Calculated properties

Formula  Space group  Case  Method  Remark  Result
La3RhPt2Sn3  P-62m  -  hybrid DFT (HSE06)  -  DOS within ~0.2 eV of EF 0.267 states/eV per atom
monoclinic Se7 Ta1 Te1 Zr3  No. 8  neutral native zirconium interstitial (Zr(i)), 36-atom simulation cell, with respect to the elemental phases  BEEF-vdW  doubtful: it includes the strain energy of another functional's geometry  formation energy E_f -1.32 eV
tetragonal intermetallic Ti2Rh  No. 139  (110) surface plane, 10.7 Å slab  HISS  doubtful: it includes the strain energy of another functional's geometry  E_surf 2.47 J m⁻²
tetragonal intermetallic MgSc3Ni2  No. 123  -  r²SCAN+rVV10  -  DOS within ~0.2 eV of EF 0.667 states/eV per atom